First-principles data

gaseous ZrBr⁻ (triplet, anion of: zirconium monobromide) was studied in ωB97X-D3(BJ), where its zero-point vibrational energy (ZPVE) equals 0.013 eV and its vibrational wavenumber in the harmonic approximation equals 217 cm^-1.

The O–P complex (O<sub>N</sub>–P<sub>Si</sub>) in β-Si<sub>3</sub>N<sub>4</sub> (charge 0, Cs symmetry, atom: the defect's O, with 2 Si as neighbours) was studied in RPBE at r²SCAN's lattice, where its highest single-atom vibrational wavenumber with all other atoms frozen equals 865 cm^-1.

Within DFT-r2SCAN, a Ga atom (bonded to 4 O at 1.81 to 1.87 Å) (the higher in coupling of 2 such) in amorphous In-Ga-Zn oxide (In:Ga:Zn = 2:2:1) (defect-free, quenched sample 3) (remark: such values missed their lab check; a learned potential made the glass) is found to have a ⁷¹Ga C_Q of -13.5 MHz and a quadrupolar asymmetry of 0.70.

Sc-doped layered hexagonal GaN (16.7% of cation sites, layers held flat) (+1% biaxial strain relative to the wurtzite phase's (0001) plane, one Ga<sub>40</sub>Sc<sub>8</sub>N<sub>48</sub> SQS cell) was studied in DFT-PBEsol (remark: not checked against measurements), where its lattice constant a equals 3.270 Å and its c lattice parameter equals 4.856 Å.

A Ga atom (bonded to 4 O; 2.64 Å from the defect) at an O vacancy (charge +2; the missing O was bonded to 2 In and 1 Ga; nearest metals In at 2.4 Å, Ga at 2.6 Å, Ga at 2.8 Å, In at 3.0 Å and Ga at 3.2 Å) in amorphous In-Ga-Zn oxide (In:Ga:Zn = 1:2:1) was studied in LAK on r²SCAN geometries (remark: such values missed their lab check; a learned potential made the glass), where its ⁷¹Ga C_Q equals 20.6 MHz.

the gas-phase dissociation W(NtBu)(NMe2)⁺ → W(NtBu)⁺ + NMe2 was studied in ωB97M-V//ωB97X-D3(BJ) (remark: not checked against measurements; a ground state's spin is unsure; spin-contaminated), where its ΔE of dissociation at 0 K equals 3.94 eV.

Within RPBE on rescaled r²SCAN geometries, the N_i–N_i defect pair in tetragonal CuAl<sub>2</sub> (space group I4/mcm) (structure: θ phase, supercell: 96 sites, pair distance: 2.69 Å, shared host neighbors: 2, Al neighbors of each N: 4) (remark: not checked against measurements) is found to have a binding energy (positive for attraction) of -0.171 eV.

the reaction C2H5* → CH3CH* + H* on Ru(10-15) was studied in r²SCAN+rVV10//rev-vdW-DF2 (remark: the same calculation in rev-vdW-DF2 missed its lab check), where its activation energy from the adsorbed reactant equals 0.48 eV.

Within DFT-r2SCAN, an O atom (bonded to 4 In; 2.45 Å from the defect) at interstitial H (charge -1; as H on metal; nearest metals In at 1.8 Å, In at 2.3 Å, In at 2.5 Å, In at 2.5 Å and In at 3.2 Å) in In<sub>2</sub>O<sub>3</sub> (amorphous) (remark: such values missed their lab check; a learned potential made the glass; usually not the lowest form at this charge) is found to have a C_Q(¹⁷O) of 1.96 MHz and a quadrupolar asymmetry of 0.81.

Within transition-state theory on optB88-vdW//r²SCAN+rVV10, the reaction Mo(C6H6)2 → C12H11Mo* + H* (by C-H scission) at a full inhibitor layer of acetylacetone (enol) (bound by Hacac → C5H7O2* + ½ H2; 3.3 per nm²) on bare Mo(110) (1.54 nm² cell, gas at 10 Pa) (remark: not checked against measurements; a spectator ligand has slipped on or left its metal; a structure isn't fully relaxed; assumes that the H is carried off; with estimated vibrations) is found to have a log10 of the net rate per site in s⁻¹ at 150 °C, ignoring competing reactions of -28.5, a log10 of the net rate per site in s⁻¹ at 250 °C, ignoring competing reactions of -23.2 and a log10 of the net rate per site in s⁻¹ at 350 °C, ignoring competing reactions of -19.6.

Within DFT-r2SCAN, the C–C complex (C<sub>i</sub>–C<sub>i</sub>) in 4H-SiC (space group P6<sub>3</sub>mc) (4H polytype, charge 0, Cs symmetry, local vibrational mode: the 6th highest of 7) (remark: may lie within the host's longitudinal optical band) is found to have a mode frequency (harmonic) of 967 cm^-1.

Within r²SCAN-D4//ωB97X-D3(BJ), gaseous CF (name: carbon monofluoride) is found to have an adiabatic IP of 9.45 eV.

the electron-induced fragmentation of a free ZnCl(NC<sub>4</sub>H<sub>8</sub>) molecule into ZnCl + NC<sub>4</sub>H<sub>8</sub>⁺ + 2e⁻ with the ion in a rearranged structure (ligand: pyrrolidino) was studied in r²SCAN-D4//ωB97X-D3(BJ) (remark: not checked against measurements), where its reaction threshold energy from thermochemistry at 0 K equals 7.97 eV.

the gas-phase reaction Ge(dmap)2 + H2O → Ge(OH)(dmap) + Hdmap (dmap: 1-dimethylamino-2-propoxo) was studied in ωB97M(2)//PBE0-D3(BJ) (remark: not checked against measurements; the barrier from the reactants' complex may be much higher), where its enthalpy of activation, ΔH‡, at T = 298 K for a single step, with separated reactants as the zero of enthalpy equals 61.2 kJ/mol.

Within DFT-r2SCAN, P substituting for O (P<sub>O</sub>) in β-Ga<sub>2</sub>O<sub>3</sub> (threefold-coordinated O site (two tetrahedral Ga neighbors), +1 charge state, P relaxed off-site) is found to have a P off-centering distance d<sub>off</sub> of 0.57 Å.

the gas-phase reaction TaBr5 + H2S → TaBr4(SH) + HBr was studied in transition-state theory on r²SCAN-D4//PBE0-D3(BJ) (remark: not checked against measurements; the saddle lies below the separated products; the barrier from the reactants' complex may be much higher), where its common logarithm of the pseudo-unimolecular rate constant in s⁻¹ at 200 °C with the co-reactant at 100 Pa equals 0.2, its common logarithm of the pseudo-unimolecular rate constant in s⁻¹ at 300 °C with the co-reactant at 100 Pa equals 0.6 and its common logarithm of the pseudo-unimolecular rate constant in s⁻¹ at 400 °C with the co-reactant at 100 Pa equals 0.8.

An In atom (bonded to 4 O at 1.97 to 2.21 Å) in low-density a-InGaZnO<sub>4</sub> model with ρ = 5.24 g·cm⁻³ (quenched structure 7, no defects) was studied in HSE06 on r²SCAN geometries (remark: such values missed their lab check, which had only other elements; a learned potential made the glass; the sign means little, as η is near 1), where its ¹¹⁵In nuclear quadrupole coupling constant (C_Q) equals -372 MHz.

polar Pca2₁ HfO<sub>2</sub> with cation-site fractions of 12.5% In and 12.5% Ta (fully relaxed, one Hf<sub>24</sub>In<sub>4</sub>Ta<sub>4</sub>O<sub>64</sub> SQS, uniform switching through the tetragonal P4_2/nmc structure) was studied in DFT-r2SCAN (remark: not checked against measurements; the tetragonal structure is no minimum here, so the path may pass by others), where its energy barrier to polarisation reversal, ΔE<sub>b</sub> equals 72.4 meV per formula unit, its energy of the switched state relative to the initial state, with the dopant sites unchanged equals 0.0 meV per formula unit and its P<sub>s</sub> along c (ΔP/2) equals 50.6 μC/cm².

Within HSE06-D3(BJ)//r²SCAN+rVV10, MoCl5 adsorbed on a full inhibitor layer of phenylphosphonic acid (bound by PhPO3H2 + OH* → PC6H6O3* + H2O; 3.4 per nm²), less one molecule per cell, on non-crystalline SiO<sub>2</sub> with 4.1 surface OH groups per square nanometer (1.45 nm² supercell) (remark: not checked against measurements; one patch of a glass that a learned potential made; the slab has a lower form) is found to have an E<sub>ads</sub> of the molecule (negative = bound) of -1.92 eV.

Within B2GP-PLYP-D3(BJ)//ωB97X-D3(BJ), the dissociation of an isolated TaOBr molecule into TaBr and O⁻ upon capture of a free electron (remark: not checked against measurements; a ground state's spin is unsure; spin-contaminated) is found to have a reaction threshold energy from thermochemistry at 0 K of 6.81 eV.

Within ωB97X-D3(BJ), gaseous (SiMe2O)3⁺ (doublet, cation of: hexamethylcyclotrisiloxane) is found to have a min. signed Hirshfeld charge on one CH<sub>3</sub> unit of -0.02 e, a maximum Hirshfeld group charge q<sub>max</sub>(CH<sub>3</sub>) of 0.30 e, a least positive Hirshfeld partial charge among the silicon atoms of 0.53 e, a most positive Si net atomic charge by Hirshfeld partitioning of 0.60 e, a least positive Hirshfeld partial charge among the oxygen atoms of -0.35 e and a most positive O net atomic charge by Hirshfeld partitioning of -0.32 e.

Si on O's site in rutile TiO2 (space group P42/mnm) was studied in r²SCAN with HSE06 band edges + a polaron self-interaction correction (remark: a charge may not be stable; an unsure finite-size correction; the host's gap is unsure), where its ε(+3/+6) − E<sub>v</sub> equals 3.29 eV and its E<sub>c</sub> − ε(+3/+6) equals 0.09 eV.

Rh(111) under 1.5% of biaxial compression was studied in DFT-PBEsol, where its d-band center position of Rh in the first atomic layer, with E<sub>F</sub> as zero equals -1.96 eV.

the gas-phase ligand exchange Ru(EtCp)(dmpd) + AlH3 → RuH(dmpd) + AlH2(EtCp) (dmpd: 2,4-dimethylpentadienyl) was studied in r²SCAN-D4//ωB97X-D3(BJ) (remark: not checked against measurements; one step's saddle wasn't found in DFT), where its enthalpy of the singlet transition state for step 1 of 2 relative to the separated reactants at 298 K equals 27.6 kJ/mol.